First-principles data

When NbBeB [I41md] is calculated with r²SCAN, the volume is 10.1 A^3/atom.

When Mg2B2O5 [P-1] is calculated with r2SCAN+rVV10, the heat of formation is -2.89 eV/atom.

When cubic carnegieite NaAlSiO$_4$ is calculated with r2SCAN+rVV10, the calculated smallest direct gap is 5.13 eV.

We ran LDA on NaLi$_2$Ir [Fm$\bar{3}$m] and found that its volume is 14.2 A^3/atom.

We ran r²SCAN on NaCuTe [Pnma] and found that its net magnetic moment μ is 0.00 μ_B/atom.

We ran HSE06 on RbPN2 [I-42d] and found that its calculated band gap is 4.62 eV.

We ran r²SCAN on SrLaOs$_2$N$_4$ [P4/mmm] and found that its heat of formation is -0.72 eV/atom.

When CsNaSe [P63/mmc] is calculated with r²SCAN, the net magnetic moment μ is 0.00 μ_B/atom.

When (NO2)BrF4 [C2/m] is calculated with r2SCAN+D4, the volume is 14.3 A^3/atom.

We ran r2SCAN's bands with HSE06's correction to the gap (with spin-orbit coupling) on thenardite-type cadmium orthosilicate (temperature: 300, carriers: electrons, doping: 19) and found that its bandgap calculated with spin–orbit coupling (SOC) is 3.20 eV.

We ran r2SCAN+rVV10 on Rb$_2$PoBr$_6$ [I4/m] and found that its theoretical density is 4.53 g/cm³, its ΔE vs. competing phases is -95 meV atom⁻¹ and its cohesive energy (E$_{coh}$) is 2.71 eV/atom.

We ran r²SCAN on NaPd$_2$H$_2$ [I4/mmm] and found that its heat of formation is -0.16 eV/atom.